DFT results

formula & symmetry & theory & G [GPa] & E-modulus [GPa] & Poisson ratio (ν) & mass per unit volume [g/cm^3] & bulk modulus (K) [GPa] & universal elastic anisotropy (A$_{U}$) \\
\hline
Hf$_{4}$C$_{2}$PS & P-6m2 & DFT-r2SCAN & 137 & 330 & 0.21 & 11.1 & 186 & 0.07 \\
Fe(CO3)2 & P-3 & r²SCAN+U+rVV10 & 29.2 & 71.2 & 0.22 & 3.17 & 37.5 & 3.9 \\
ZnIr$_{5}$Sc$_{6}$ & Immm & DFT-r2SCAN & 68.1 & 179 & 0.31 & 10.7 & 160 & 0.32 \\
Cd$_{2}$V$_{2}$O$_{7}$ (cadmium pyrovanadate) & P-1 & DFT-r2SCAN & 38.2 & 103 & 0.35 & 5.17 & 109 & 0.61 \\